Calculated properties

Formula, Symmetry, System, Functional, Result
Sr-Ca-Al compound SrCa2Al, P4/mmm, -, OFR2, volume 35.8 Å³ per atom
MgLa2GeO6, R-3, at 15 GPa, HSE06, lowest optical phonon at the zone centre (negative if imaginary) 43.37 cm⁻¹
calcium lanthanum silver sulfide (CaLaAgS3), P21/m, -, HISS+SOC, calculated smallest direct gap 2.484 eV
SrSbAs, P3m1, -, GGA-PBEsol, formation energy -0.60 eV per atom